[DFT-r2SCAN] orthorhombic ZnAg3Sr2 [Fmmm], strontium-site barium (next to 8 Ag and 4 Zn), substitution level 1/12: ΔE_sub = 0.07 eV
[DFT-HSE06] trigonal AlIn5N4As2 [P3m1], indium-site tin (site 1 of 5), substitution level 1/15 (remark: doubtful: it includes the strain energy of another functional's geometry): ΔE_sub = 0.46 eV
[DFT-r2SCAN] Bi2O2Te [I4/mmm], Gd substituting for Bi, 1 in 10: ΔE_sub = -5.54 eV
[DFT-PBEsol] monoclinic Pd5Ba2B4 [C2/m], boron-site gallium (9-fold site), substitution level 1/12: ΔE_sub = 0.81 eV
[DFT-HSE06] trigonal Al3In3P4As2 [P3m1], phosphorus-site sulfur (site 4 of 4), substitution level 1/12 (remark: doubtful: it includes the strain energy of another functional's geometry): ΔE_sub = 0.64 eV
[r²SCAN+SOC] Mg3La4 [Cmmm], Sn substituting for Mg, 1 in 12 (remark: doubtful: it includes the strain energy of another functional's geometry): ΔE_sub = -1.81 eV
[DFT-PBEsol] monoclinic V2BaO6 [C2/m], oxygen-site fluorine (site 2 of 3), substitution level 1/36: ΔE_sub = -0.03 eV
[mBEEF] PtCu3 [I4/mmm], Pd substituting for Cu (site 2 of 2), 1 in 24 (remark: doubtful: it includes the strain energy of another functional's geometry): ΔE_sub = 0.16 eV
[DFT-PBEsol] tetragonal Al5Ta4 [I4/mmm], aluminum-site lead (next to 8 Al and 4 Ta), substitution level 1/15: ΔE_sub = 2.11 eV
[DFT (LDA)] orthorhombic ordered AlP0.875As0.125 [Amm2], aluminum-site mercury (site 6 of 6), substitution level 1/16 (remark: doubtful: it includes the strain energy of another functional's geometry): ΔE_sub = 2.29 eV
[DFT-r2SCAN] orthorhombic Cu3MgCa2As4 [C222], copper-site cobalt (4-fold site), substitution level 1/9 (remark: doubtful: the run may have ended in a false, metastable or unconverged electronic or spin state): ΔE_sub = 0.73 eV
[DFT-PBEsol] Cs2MnF5 [P4/mmm], Zn substituting for Mn, 1 in 4 (remark: not the ground state; doubtful: two programs disagree under PBEsol): ΔE_sub = 0.51 eV
[AM05] tetragonal Cu4Ca2Si3P [P4mm], phosphorus-site carbon, substitution level 1/4 (remark: doubtful: it includes the strain energy of another functional's geometry): ΔE_sub = 3.10 eV
[DFT-HSE06] CaSiN2 [Pna21], Ge substituting for N (site 2 of 2), 1 in 16 (remark: doubtful: it includes the strain energy of another functional's geometry): ΔE_sub = 5.55 eV
[r²SCAN+rVV10] LaZr2CrN4 [P21/m], P substituting for N (next to 1 Cr), 1 in 16 (remark: doubtful: it includes the strain energy of another functional's geometry): ΔE_sub = 1.82 eV
[DFT (LDA)] tetragonal Al2MgO4 [I4_1/amd], magnesium-site tungsten, substitution level 1/4 (remark: doubtful: it includes the strain energy of another functional's geometry): ΔE_sub = 9.75 eV
[r²SCAN+SOC] ScGe2 [Cmcm], Ga substituting for Ge (next to 2 Ge and 6 Sc), 1 in 36 (remark: doubtful: it includes the strain energy of another functional's geometry): ΔE_sub = 0.29 eV
[SG4] triclinic AlIn5P4Sb2 [P1], indium-site ruthenium (site 1 of 5), substitution level 1/20 (remark: doubtful: it includes the strain energy of another functional's geometry): ΔE_sub = 0.98 eV
[MACE-MPA-0 (machine-learned potential)] tetragonal Cu2Ag3 [P4/mmm], silver-site cadmium (next to 12 Ag), substitution level 1/24: ΔE_sub = -0.20 eV
[DFT-HSE06] triclinic Sc3Te2S2 [P-1], sulfur-site selenium, substitution level 1/10 (remark: doubtful: it includes the strain energy of another functional's geometry): ΔE_sub = 0.37 eV
[SevenNet-l3i5 (machine-learned potential)] monoclinic Al3Ga2In2As7 [Cm], aluminum-site cadmium (site 3 of 3), substitution level 1/9: ΔE_sub = 0.71 eV
[DFT-PBEsol] orthorhombic PdZrSi [Pnma], zirconium-site titanium, substitution level 1/8: ΔE_sub = 0.62 eV
[DFT (LDA)] hexagonal CrSc6Te2 [P-62m], tellurium-site iodine, substitution level 1/6 (remark: doubtful: it includes the strain energy of another functional's geometry): ΔE_sub = 0.88 eV
[DFT-r2SCAN] mitrofanovite Pt3Te4, platinum-site cadmium (next to 3 Pt and 3 Te), substitution level 1/12: ΔE_sub = 1.08 eV